[RPBE] Zn4TeSe2O [P-42m] (remark: doubtful: it includes the strain energy of another functional's geometry): mixing enthalpy with respect to P-43m Zn4TeSe3 and P-43m Zn4TeO3 = 55.62 meV per atom
[DFT-PBE] Zn4TeSeO2 [P-42m, tetragonal] (remark: doubtful: the cell and its end members may not have kept one structure): mixing enthalpy with respect to P-43m Zn4TeSe3 and P-43m Zn4TeO3 = 61.92 meV per atom